Task: estimate the LAK on r2SCAN geometries result for an O atom (bonded to 2 In and 2 Zn; 3.03 Å from the defect) at interstitial H (charge +1; as a hydroxyl; nearest metals Zn at 2.3 Å, Zn at 2.3 Å, Zn at 2.6 Å, In at 2.6 Å and In at 2.8 Å) in amorphous In-Zn oxide (In:Zn = 1:1) (remark: such values missed their lab check; a learned potential made the glass).
Answer: ¹⁷O C_Q -1.93 MHz

Task: estimate the HSE06 on r2SCAN geometries result for an O atom (bonded to 2 In and 1 Ga; 3.47 Å from the defect) at an O vacancy holding one H (charge +1; as H on metal; the missing O was bonded to 1 In and 2 Ga; nearest metals In at 1.6 Å, Ga at 1.9 Å, Ga at 3.2 Å, In at 3.2 Å and Ga at 3.3 Å) in amorphous indium-gallium oxide (2:1 In:Ga) (remark: such values missed their lab check; a learned potential made the glass; includes a lasting rearrangement of the glass).
Answer: ¹⁷O C_Q 5.30 MHz

Q: What does r2SCAN give for an O atom (bonded to 4 Zn at 1.93 to 1.99 Å) in amorphous gallium-zinc oxide (1:2 Ga:Zn) (defect-free, quenched sample 3) (remark: such values missed their lab check; a learned potential made the glass)?
A: The ¹⁷O C_Q is -2.22 MHz and the η (EFG) is 0.83.

Task: estimate the LAK on r2SCAN geometries result for an O atom (bonded to 1 In, 1 Ga and 1 Zn; 2.94 Å from the defect) at an O vacancy (charge +2; the missing O was bonded to 2 In and 1 Zn; nearest metals Zn at 1.9 Å, In at 1.9 Å, In at 2.3 Å, In at 3.1 Å and In at 3.2 Å) in a-InGaZnO (In:Ga:Zn = 4:1:1) (remark: such values missed their lab check; a learned potential made the glass).
Answer: ¹⁷O C_Q 5.52 MHz

Task: estimate the LAK on r2SCAN geometries result for an O atom (bonded to 3 Ga; 2.73 Å from the defect) at an O vacancy holding one H (charge -1; as H on metal; the missing O was bonded to 3 Ga; nearest metals Ga at 1.9 Å, Ga at 1.9 Å, Ga at 2.0 Å, Ga at 2.6 Å and Ga at 3.2 Å) in non-crystalline Ga2O3 (remark: such values missed their lab check; a learned potential made the glass; metals trap two of the electrons).
Answer: ¹⁷O C_Q 4.72 MHz

Task: estimate the HSE06 on r2SCAN geometries result for an O atom (bonded to 3 In; 2.74 Å from the defect) at an O vacancy holding two H (charge +2; as one H on metal and a hydroxyl; the missing O was bonded to 2 In and 1 Ga; nearest metals Ga at 1.8 Å, In at 2.0 Å, In at 2.3 Å, In at 3.2 Å and In at 3.5 Å) in a-InGaZnO (In:Ga:Zn = 10:1:1) (remark: such values missed their lab check; a learned potential made the glass).
Answer: ¹⁷O C_Q 4.56 MHz

Task: estimate the r2SCAN result for an O atom (bonded to 1 In and 2 Ga; 3.70 Å from the defect) at two interstitial H from a split H2 (charge 0; as one H on metal and a hydroxyl; the metals nearest to either H are In at 1.8 Å, Ga at 2.3 Å, In at 2.7 Å, In at 2.7 Å and In at 2.8 Å) in amorphous In-Ga oxide (In:Ga = 1:1) (remark: such values missed their lab check; a learned potential made the glass; the sign means little, as η is near 1).
Answer: ¹⁷O C_Q 4.47 MHz and η (EFG) 0.95

Q: What does HSE06 on r2SCAN geometries give for an O atom (bonded to 3 In; to 3 In and 1 Ga without the defect; 2.69 Å from the defect) at interstitial H (charge -1; as a hydroxyl; nearest metals Ga at 2.3 Å, In at 2.4 Å, Ga at 2.6 Å, In at 2.6 Å and In at 3.4 Å) in amorphous indium-gallium oxide (3:1 In:Ga) (remark: such values missed their lab check; a learned potential made the glass; it may ionize in a larger cell; metals trap two of the electrons, and in HSE06 such forms are almost never as stable as charge +1)?
A: The ¹⁷O C_Q is 6.28 MHz.

Task: estimate the HSE06 on r2SCAN geometries result for an O atom (bonded to 4 In; 3.02 Å from the defect) at interstitial H (charge -1; as a hydroxyl; nearest metals Zn at 2.2 Å, In at 2.3 Å, In at 2.4 Å, In at 2.6 Å and Zn at 2.7 Å) in amorphous indium-zinc oxide (2:1 In:Zn) (remark: such values missed their lab check; a learned potential made the glass; it may ionize in a larger cell; metals trap two of the electrons, and in HSE06 such forms are almost never as stable as charge +1; includes a lasting rearrangement of the glass).
Answer: ¹⁷O C_Q 3.41 MHz

Q: What does LAK on r2SCAN geometries give for an O atom (bonded to 1 In and 2 Ga; 3.40 Å from the defect) at an O vacancy (charge 0; the missing O was bonded to 3 In; nearest metals In at 1.9 Å, In at 2.0 Å, In at 2.6 Å, Ga at 2.7 Å and Ga at 3.2 Å) in a-InGaZnO (In:Ga:Zn = 2:1:3) (remark: such values missed their lab check; a learned potential made the glass)?
A: The ¹⁷O C_Q is 3.78 MHz.

Q: What does r2SCAN give for an O atom (bonded to 1 In and 2 Ga; 3.25 Å from the defect) at interstitial H (charge +1; as a hydroxyl; nearest metals Ga at 2.4 Å, In at 2.6 Å, Ga at 2.7 Å, Ga at 2.9 Å and Ga at 3.0 Å) in amorphous indium-gallium oxide (1:5 In:Ga) (remark: such values missed their lab check; a learned potential made the glass)?
A: The ¹⁷O C_Q is 5.08 MHz and the η (EFG) is 0.73.

Task: estimate the HSE06 on r2SCAN geometries result for an O atom (bonded to 2 In and 1 Ga at 1.95 to 2.04 Å) in a-InGaZnO (In:Ga:Zn = 2:3:1) (defect-free, quenched sample 4) (remark: such values missed their lab check; a learned potential made the glass).
Answer: ¹⁷O C_Q 2.86 MHz

Task: estimate the LAK on r2SCAN geometries result for an O atom (neighbours Ga at 1.90 Å (which has 4 O), Ga at 2.02 Å (5 O), In at 2.04 Å (4 O); 3.97 Å from the defect) at an O vacancy (charge +2; the missing O was bonded to 3 Ga; nearest metals Ga at 2.1 Å, Ga at 2.4 Å, Ga at 2.5 Å, In at 3.2 Å and Ga at 3.3 Å) in amorphous indium-gallium oxide (1:2 In:Ga) (remark: such values missed their lab check; a learned potential made the glass).
Answer: ¹⁷O C_Q 5.92 MHz and η (EFG) 0.22

Q: What does LAK on r2SCAN geometries give for an O atom (bonded to 3 Ga; 3.05 Å from the defect) at an O vacancy holding two H (charge +2; as one H on metal and a hydroxyl; the missing O was bonded to 2 Ga and 1 Zn; nearest metals Ga at 1.8 Å, Ga at 2.1 Å, Zn at 2.5 Å, Ga at 2.9 Å and Ga at 3.1 Å) in amorphous gallium-zinc oxide (5:1 Ga:Zn) (remark: such values missed their lab check; a learned potential made the glass)?
A: The ¹⁷O C_Q is 5.81 MHz.

Q: What does HSE06 on r2SCAN geometries give for an O atom (bonded to 2 In, 1 Ga and 1 Zn; to 2 In and 1 Ga without the defect; 2.43 Å from the defect) at an O vacancy with one H 2.9 Å away (charge -1; as H on metal; the missing O was bonded to 2 In, 1 Ga and 1 Zn; the metals nearest to the vacant site are In at 1.4 Å, Ga at 1.7 Å, In at 2.5 Å, Zn at 2.5 Å and In at 3.6 Å) in a-InGaZnO (In:Ga:Zn = 3:1:1) (remark: such values missed their lab check; a learned potential made the glass; metals trap two of the electrons, and in HSE06 such forms are almost never as stable as charge +1; the sign means little, as η is near 1)?
A: The ¹⁷O C_Q is 3.49 MHz.

Task: estimate the r2SCAN result for an O atom (bonded to 3 In and 1 Zn; to 3 In without the defect; 2.84 Å from the defect) at an O vacancy with one H 4.2 Å away (charge -1; as H on metal; the missing O was bonded to 2 In and 2 Zn; the metals nearest to the vacant site are In at 1.6 Å, Zn at 2.0 Å, Zn at 2.5 Å, In at 3.1 Å and Zn at 3.3 Å) in amorphous indium-zinc oxide (1:2 In:Zn) (remark: such values missed their lab check; a learned potential made the glass; it may ionize in a larger cell; metals trap two of the electrons, and in HSE06 such forms are almost never as stable as charge +1).
Answer: ¹⁷O C_Q -2.35 MHz and η (EFG) 0.88

Q: What does HSE06 on r2SCAN geometries give for an O atom (neighbours Ga at 1.86 Å (which has 5 O), Ga at 1.87 Å (4 O), Zn at 1.92 Å (4 O); 3.73 Å from the defect) at interstitial H (charge -1; as H on metal; nearest metals Zn at 1.6 Å, Ga at 1.9 Å, Ga at 3.0 Å, Ga at 3.1 Å and Ga at 3.2 Å) in a-InGaZnO (In:Ga:Zn = 1:2:1) (remark: such values missed their lab check; a learned potential made the glass; usually not the lowest form at this charge; the sign means little, as η is near 1)?
A: The ¹⁷O C_Q is 4.59 MHz and the η (EFG) is 0.87.

Task: estimate the HSE06 on r2SCAN geometries result for an O atom (bonded to 1 In and 3 Zn; 2.73 Å from the defect) at interstitial H (charge -1; as H on metal; nearest metals Zn at 1.6 Å, Zn at 1.8 Å, Zn at 2.7 Å, Zn at 3.0 Å and Ga at 3.1 Å) in a-InGaZnO (In:Ga:Zn = 1:1:4) (remark: such values missed their lab check; a learned potential made the glass; usually not the lowest form at this charge).
Answer: ¹⁷O C_Q 2.65 MHz

Task: estimate the LAK on r2SCAN geometries result for an O atom (of a hydroxyl; neighbours Zn at 1.94 Å (which has 4 O), Zn at 2.08 Å (4 O), Zn at 2.20 Å (4 O); H at 0.968 Å; 0.97 Å from the defect) at interstitial H (charge +1; as a hydroxyl; nearest metals Zn at 2.3 Å, Zn at 2.4 Å, Zn at 2.4 Å, Zn at 2.6 Å and Ga at 3.6 Å) in amorphous gallium-zinc oxide (1:1 Ga:Zn) (remark: such values missed their lab check; a learned potential made the glass).
Answer: ¹⁷O C_Q -6.24 MHz and η (EFG) 0.47

Task: estimate the LAK on r2SCAN geometries result for an O atom (bonded to 2 In, 1 Ga and 2 Zn; 3.29 Å from the defect) at an O vacancy with one H 3.1 Å away (charge -1; as H on metal; the missing O was bonded to 2 Ga and 1 Zn; the metals nearest to the vacant site are In at 1.8 Å, Zn at 2.1 Å, Ga at 2.7 Å, In at 3.0 Å and Ga at 3.1 Å) in a-InGaZnO (In:Ga:Zn = 1:1:2) (remark: such values missed their lab check; a learned potential made the glass; it may ionize in a larger cell; metals trap two of the electrons, and in HSE06 such forms are almost never as stable as charge +1).
Answer: ¹⁷O C_Q -1.36 MHz

Q: What does LAK on r2SCAN geometries give for an O atom (bonded to 2 In and 2 Ga; 3.56 Å from the defect) at an O vacancy (charge +2; the missing O was bonded to 1 In, 1 Ga and 1 Zn; nearest metals In at 2.1 Å, Ga at 2.4 Å, Zn at 2.7 Å, Ga at 3.6 Å and Ga at 3.7 Å) in non-crystalline InGaZnO4 formed by cooling at 3 kelvin per picosecond (remark: such values missed their lab check; a learned potential made the glass; includes a lasting rearrangement of the glass)?
A: The ¹⁷O C_Q is -2.80 MHz.

Task: estimate the LAK on r2SCAN geometries result for an O atom (bonded to 2 In and 2 Zn; to 2 In and 1 Zn without the defect; 3.86 Å from the defect) at interstitial H (charge +1; as a hydroxyl; nearest metals In at 2.6 Å, In at 2.7 Å, Ga at 2.7 Å, In at 2.8 Å and In at 3.0 Å) in a-InGaZnO (In:Ga:Zn = 2:1:2) (remark: such values missed their lab check; a learned potential made the glass).
Answer: ¹⁷O C_Q 3.45 MHz

Task: estimate the HSE06 on r2SCAN geometries result for an O atom (bonded to 2 Ga and 1 Zn; 2.92 Å from the defect) at interstitial H (charge -1; as H on metal; nearest metals Ga at 1.6 Å, Zn at 1.9 Å, Ga at 3.0 Å, Ga at 3.3 Å and Ga at 3.6 Å) in amorphous gallium-zinc oxide (2:1 Ga:Zn) (remark: such values missed their lab check; a learned potential made the glass; usually not the lowest form at this charge; includes a lasting rearrangement of the glass).
Answer: ¹⁷O C_Q 5.54 MHz

Task: estimate the r2SCAN result for an O atom (bonded to 2 In and 1 Ga at 1.86 to 2.10 Å) in a-InGaZnO (In:Ga:Zn = 1:4:1) (defect-free, quenched sample 8) (remark: such values missed their lab check; a learned potential made the glass).
Answer: ¹⁷O C_Q 6.55 MHz and η (EFG) 0.57

Q: What does LAK on r2SCAN geometries give for an O atom (bonded to 4 Zn; 3.13 Å from the defect) at interstitial H (charge +1; as a hydroxyl; nearest metals Zn at 2.3 Å, Zn at 2.5 Å, Zn at 2.5 Å, Zn at 2.6 Å and Zn at 2.7 Å) in amorphous gallium-zinc oxide (1:5 Ga:Zn) (remark: such values missed their lab check; a learned potential made the glass)?
A: The ¹⁷O C_Q is -1.21 MHz.

Q: What does HSE06 on r2SCAN geometries give for an O atom (bonded to 2 In and 2 Zn; 3.83 Å from the defect) at interstitial H (charge +1; as a hydroxyl; nearest metals Ga at 2.4 Å, In at 2.6 Å, Zn at 2.9 Å, In at 3.1 Å and In at 3.2 Å) in a-InGaZnO (In:Ga:Zn = 5:1:6) (remark: such values missed their lab check; a learned potential made the glass)?
A: The ¹⁷O C_Q is 2.94 MHz.

Task: estimate the r2SCAN result for an O atom (bonded to 4 In at 2.16 to 2.43 Å) in amorphous indium-zinc oxide (5:1 In:Zn) (defect-free, quenched sample 4) (remark: such values missed their lab check; a learned potential made the glass).
Answer: ¹⁷O C_Q 2.19 MHz and η (EFG) 0.51

Q: What does LAK on r2SCAN geometries give for an O atom (bonded to 3 In; 2.75 Å from the defect) at interstitial H (charge -1; as a hydroxyl; nearest metals In at 2.5 Å, In at 2.6 Å, In at 2.8 Å, In at 2.9 Å and In at 3.0 Å) in non-crystalline In2O3 (remark: such values missed their lab check; a learned potential made the glass; it may ionize in a larger cell; metals trap two of the electrons, and in HSE06 such forms are almost never as stable as charge +1; includes a lasting rearrangement of the glass)?
A: The ¹⁷O C_Q is 4.78 MHz.

Task: estimate the HSE06 on r2SCAN geometries result for an O atom (bonded to 3 Ga and 1 Zn at 1.90 to 2.15 Å) in amorphous In-Ga-Zn oxide (In:Ga:Zn = 1:3:2) (defect-free, quenched sample 8) (remark: such values missed their lab check; a learned potential made the glass).
Answer: ¹⁷O C_Q 2.96 MHz

Task: estimate the HSE06 on r2SCAN geometries result for an O atom (neighbours Zn at 2.00 Å (which has 3 O), Zn at 2.04 Å (4 O), In at 2.12 Å (5 O), In at 2.17 Å (6 O); 2.07 Å from the defect) at an O vacancy holding one H (charge +1; as H on metal; the missing O was bonded to 3 In and 1 Zn; nearest metals In at 2.0 Å, In at 2.3 Å, Zn at 2.6 Å, In at 2.7 Å and In at 3.6 Å) in amorphous In-Zn oxide (In:Zn = 1:3) (remark: such values missed their lab check; a learned potential made the glass).
Answer: ¹⁷O C_Q -3.29 MHz and η (EFG) 0.71

Q: What does LAK on r2SCAN geometries give for an O atom (bonded to 2 In and 2 Zn; 3.27 Å from the defect) at an O vacancy holding one H (charge -1; as H on metal; the missing O was bonded to 4 Zn; nearest metals Zn at 1.7 Å, Zn at 1.8 Å, Zn at 1.9 Å, Zn at 2.1 Å and Zn at 3.2 Å) in amorphous indium-zinc oxide (1:5 In:Zn) (remark: such values missed their lab check; a learned potential made the glass; it may ionize in a larger cell; metals trap two of the electrons, and in HSE06 such forms are almost never as stable as charge +1; the sign means little, as η is near 1)?
A: The ¹⁷O C_Q is 2.44 MHz.